First-principles data

Formula & Space group & Theory & Remark & Result \\
\hline
orthorhombic LaYAu$_{2}$ & Amm2 & r2SCAN meta-GGA & - & bulk modulus B 79 GPa \\
orthorhombic Y$_{2}$RuAuAl$_{4}$ & Amm2 & r2SCAN meta-GGA & - & modulus of elasticity in shear 49.9 GPa; tensile modulus 127 GPa; Poisson's ratio (μ) 0.28; theoretical density 6.27 g/cm^3; bulk modulus −V(∂P/∂V) 91.8 GPa; universal anisotropy index (5G_V/G$_{R}$ + K$_{V}$/K$_{R}$ − 6) 0.67 \\
orthorhombic ScPdPtAg & Pmmm & r2SCAN meta-GGA & - & electron occupation of the 3d subshell per scandium atom 1.8; Sc 3d-band center vs. E$_{F}$ (occupied states) -3.56 eV; electron occupation of the 4d subshell per palladium atom 9.3; Pd 4d-band center vs. E$_{F}$ (occupied states) -3.62 eV; electron occupation of the 5d subshell per platinum atom 9.1; Pt 5d-band center vs. E$_{F}$ (occupied states) -3.77 eV \\
monoclinic Sc$_{4}$Ni$_{3}$Pt$_{2}$ & C2/m & r2SCAN meta-GGA & - & E$_{f}$ -0.78 eV atom⁻¹ \\
orthorhombic KTl$_{2}$AuO$_{2}$ & Pnnm & r2SCAN+rVV10 & - & average partial charge on potassium by Bader partitioning 0.82 e; average partial charge on thallium by Bader partitioning 0.57 e; average partial charge on gold by Bader partitioning 0.25 e; average partial charge on oxygen by Bader partitioning -1.11 e \\
tetragonal HfZr$_{2}$In & P4/mmm & r2SCAN meta-GGA & - & unscreened Drude plasma frequency ħω_p 3.77 eV; minimum Drude plasma frequency over polarization directions 3.65 eV; position of the lowest plasmon resonance 16.06 eV; Q$_{LSP}$ (−ε′/ε″) at 633 nm 0.20; solar absorptance of an opaque sample 38 %; luminous transmittance of a 10 nm thick film 23 % \\
hexagonal Ca$_{2}$Mg$_{6}$In$_{3}$ & P$\bar{6}$2m & r2SCAN meta-GGA & - & reflectivity at 450 nm 62 %; reflectivity at 550 nm 63 %; reflectivity at 633 nm 65 %; reflectivity at 650 nm 67 % \\
orthorhombic Ba$_{3}$CaSn$_{2}$ & Ibam & r2SCAN meta-GGA & - & elastic constant C$_{11}$ 23.0 GPa; elastic constant C$_{12}$ 18.2 GPa; elastic constant C$_{13}$ 7.8 GPa; elastic constant C$_{22}$ 43.1 GPa; elastic constant C$_{23}$ 18.1 GPa; elastic constant C$_{33}$ 39.3 GPa \\
cubic Ca$_{2}$MgAl & Fm$\bar{3}$m & r2SCAN meta-GGA & - & average Bader volume of Ca 16.4 Å^3; average Bader volume of Mg 29.6 Å^3; average Bader volume of Al 48.8 Å^3 \\
AuSr$_2$Te & Cmcm, orthorhombic & r2SCAN+rVV10 & metallic, and in good metals electrons carry most of the heat & Pugh's ratio B/G 1.96; longitudinal wave speed c$_{L}$ 3.12 km/s; transverse sound velocity 1.72 km/s; mean sound velocity v$_{m}$ 1.92 km/s; T$_{Debye}$ 177 K; glass limit of κ$_{lat}$ 0.35 W m-1 K-1 \\
monoclinic KCdBr$_{2}$F & P2$_{1}$/m & r2SCAN+rVV10 & - & conduction-band effective mass 0.41 mₑ \\
tetragonal YScMo$_{2}$ & P4mm & r2SCAN meta-GGA & - & calculated electronic band gap 0.00 eV \\
ScPdP & Pnma & r2SCAN meta-GGA & - & cell volume per atom 15.8 Å³ per atom \\
tetragonal BiNiSbO$_{6}$ & P4$_{2}$nm & r2SCAN+U shifted to the HSE06 gap & - & calculated E$_{onset}$ − E$_{g}$ 0.60 eV; direct absorption edge (α = 10 μm⁻¹) 2.94 eV; optical absorption coefficient for vertical transitions at a wavelength of 589 nm 1.5 per μm; ideal solar cell efficiency η (thickness L = 0.5 μm, direct absorption) 18.9 % \\
cubic MgWFe$_{4}$ & F$\bar{4}$3m & r2SCAN meta-GGA & - & average Bader volume of Mg 5.1 Å^3; average Bader volume of W 20.0 Å^3; average Bader volume of Fe 13.3 Å^3 \\
tetragonal Sc$_{4}$Mg$_{3}$Pd & P4/mmm & r2SCAN meta-GGA & - & color coordinate L* 77; a* 1; CIELAB b* 1; CIELAB chroma 1 \\